DFT results

## Fm3̄m CaO(100)/I4/mmm Ca₄As₂O(001) junction
r2SCAN+rVV10 with HSE06 band edges results
valence band step from Ca₄As₂O to CaO: -2.49 eV
conduction band step from Ca₄As₂O to CaO: 0.961 eV

## F-43m ZnTe(100) on R-3m BaSiF6(11-20)
r2SCAN+rVV10 with HSE06 band edges results
valence band step from BaSiF₆ to ZnTe: 5.99 eV
conduction band step from BaSiF₆ to ZnTe: -2.30 eV

## P3̄m1 La₂O₃(0001)/Fd3̄m Si(111) junction
r2SCAN+rVV10 with HSE06 band edges results
valence band step from Si to La₂O₃: -3.38 eV
conduction band step from Si to La₂O₃: 0.783 eV
lab value: the interface of Si with La2O3: valence band offset 3 eV (Si's edge is the higher, film, XPS), conduction band offset 2.3 eV (La2O3's edge is the higher, film, XPS)

## Fm3̄m Cs₂ZrCl₆(111)/P6₃/mmc Na₃P(0001) junction
r2SCAN+rVV10 with HSE06 band edges results
valence band step from Na₃P to Cs₂ZrCl₆: -4.16 eV
conduction band step from Na₃P to Cs₂ZrCl₆: -0.392 eV

## P4₂/mnm MgF₂(100)/P6₃/mmc LiNbO₂(0001) junction
r2SCAN+rVV10 with HSE06 band edges results
valence band step from LiNbO₂ to MgF₂: -8.74 eV
conduction band step from LiNbO₂ to MgF₂: -1.47 eV

## Fm3̄m LiBr(110)/R3̄m KNdTe₂(101̄4) junction
r2SCAN+rVV10 with HSE06 band edges results
remark: 4f levels left out
valence band step from KNdTe₂ to LiBr: -2.74 eV
conduction band step from KNdTe₂ to LiBr: 1.81 eV

## Fm3̄m KCl(100)/I4/mmm Ca₄P₂O(001) junction, lattice match 2
r2SCAN+rVV10 with HSE06 band edges results
valence band step from Ca₄P₂O to KCl: -4.21 eV
conduction band step from Ca₄P₂O to KCl: 0.347 eV

## Fm-3m CaO(100) on Fd-3m Ge(111)
r2SCAN+rVV10 with HSE06 band edges results
valence band step from Ge to CaO: -3.51 eV
conduction band step from Ge to CaO: 1.13 eV

## R-3c Al2O3(01-12) on I-42d CuInS2(101)
r2SCAN+rVV10 with HSE06 band edges results
valence band step from CuInS₂ to Al₂O₃: -3.21 eV
conduction band step from CuInS₂ to Al₂O₃: 3.80 eV

## Fm3̄m RbF(100)/P6₃/m Si₃N₄(101̄0) junction
r2SCAN+rVV10 with HSE06 band edges results
valence band step from Si₃N₄ to RbF: -3.60 eV
conduction band step from Si₃N₄ to RbF: -1.65 eV

## Fm3̄m CaS(100)/Fd3̄m Si(100) junction, lattice match 3
r2SCAN+rVV10 with HSE06 band edges results
valence band step from Si to CaS: -2.08 eV
conduction band step from Si to CaS: 0.199 eV

## P4̄m2 AlInP₂(100) [zincblende (110)]/Cmcm Al₂TiO₅(010) junction
r2SCAN+rVV10 with HSE06 band edges results
valence band step from Al₂TiO₅ to AlInP₂: 2.87 eV
conduction band step from Al₂TiO₅ to AlInP₂: 0.339 eV